compound  case  functional  remark  stable charge state at the VBM of In₀.₅Ga₀.₅As [e]  thermodynamically stable charge state at EF = E_CBM in In₀.₅Ga₀.₅As [e]
single O vacancy near where Al₂O₃ meets the As-terminated (001) face of In₀.₅Ga₀.₅As  5.2 Å into the amorphous Al2O3 from interface 1, the upper As-terminated (001) face of In0.5Ga0.5As against Al2O3, at a site bonded to 3 Al  HSE  one site in one model; shallow levels aren't counted  1  0.00